r²SCAN run on CsCaPO4 in I-4, (112) surface finished: surface energy σ = 0.52 J/m2
r²SCAN run on Bi₁₃O₂₀ in P23 finished: magnetic moment = 0.00 μ_B/atom
r²SCAN run on Bi2Mg4O9 in Pbcn finished: magnetic moment = 0.00 μ_B/atom
HSE06+D3 run on AgZn₂InTe₄ in I-42m finished: computed direct gap Eg^dir = 1.66 eV, computed SOC-corrected band gap = 1.38 eV, mass density = 6.01 g/cm^3, decomposition energy ΔEd (compound minus competing phases) = 8 meV per atom